DFT results

LiNbO3-type zinc metagermanate was studied in DD-r2SCANH, where its computed bandgap equals 4.71 eV.

Within Stillinger-Weber (force field), trigonal ordered Hg0.25Zn0.75Se0.25Te0.75 (P3m1) is found to have a B0 of 54 GPa.

rhombohedral LuAlB2O6 (R-3) was studied in r2SCAN+D3(BJ)-ATM, where its relative permittivity εr (electronic contribution, averaged over directions) equals 3.201, its isotropically averaged refractive index n(λ → ∞) equals 1.789 and its birefringence Δn (ne − no) equals -0.073.

Within EAM (force field), tetragonal Mg4PdAl (I422) is found to have an elastic modulus C44 of 26.74 GPa and a νH of 0.429.

tetragonal AgTl2AsS2 (I-4m2) (under 1 GPa pressure) was studied in r²SCAN, where its V/N equals 26.9 Å³/atom.

Within HISS, tetragonal ordered Mg0.2Hg0.8S (I-4m2) is found to have a V/N of 24.8 Å³/atom.

Within revPBE0, rhombohedral Hg4Mg3Se2Te5 (R3m) is found to have a computed bandgap of 0.94 eV.

tetragonal W3Fe5 (P4/mmm) (under 4.5 GPa pressure) was studied in r²SCAN, where its electronic DOS in a window of about ±0.2 eV centered on the Fermi energy equals 0.520 states/eV per atom, its spin polarization near EF equals 13.76 % and its highest spin moment of any atom equals 2.434 Bohr magnetons.

Within r²SCAN, CdNbAu2 (P4/mmm) is found to have a density ρ of 13.78 g/cm^3, a mean nearest-neighbour distance of 2.900 Å, a unit cell dimension a of 2.970 Å, a cell length c of 8.187 Å and a mean distance d_avg of the 12 nearest atoms from the Au site of 2.945 Å.

tetragonal AgInGeTe4 (I-4) was studied in LC-ωPBE, where its computed bandgap equals 5.31 eV.

orthorhombic Sr2ZnO3 (Immm) was studied in PBEsol (remark: without LO-TO splitting), where its highest Γ-point phonon frequency equals 527 cm^-1.

rhombohedral CsNbI6 (R-3m) was studied in PBEsol, where its elastic modulus C44 equals -3.46 GPa.

Within PBEsol, tetragonal AgSc2AsSe2 (I-4m2) is found to have an elastic modulus C13 of 52.26 GPa, an elastic modulus C33 of 54.90 GPa, an elastic modulus C44 of 7.24 GPa, a νH of 0.444, a vL (polycrystal) of 3.812 km/s and a polycrystalline transverse sound velocity of 1.211 km/s.

orthorhombic aluminum orthoniobate (Cmmm) was studied in mBEEF, where its V/N equals 10.3 Å³/atom.

trigonal V3S5Se (P3m1) was studied in r2SCAN+D3(BJ), where its V/N equals 17.8 Å³/atom.

indium monoantimonide-IV (Cmcm) (+2.4% [100] uniaxial strain, lateral dimensions fixed) was studied in PET-OMat-S (machine-learned potential), where its strain energy Es equals 4.816 meV/atom and its uniaxial stress (tension positive) equals 2.085 GPa.